| Compound | Space group | Case | Theory | Result |
|---|---|---|---|---|
| monoclinic InGa₄Al₃Sb₈ | Cm | As-for-Sb substitution (site 2 of 8), 1 out of 24 | r²SCAN | length of lattice vector a 7.571 Å; lattice constant b 4.372 Å; unit cell dimension c 28.68 Å; mean distance between the dopant and its 4 nearest neighbours 2.582 Å; relative variation of the volume per atom -0.932 % |
| triclinic SrCl₄ | P-1 | I-for-Cl substitution (site 3 of 4), 1 out of 24 | r²SCAN | length of lattice vector a 5.391 Å; mean dopant–nearest-neighbour distance 2.446 Å; relative variation of the volume per atom 2.551 % |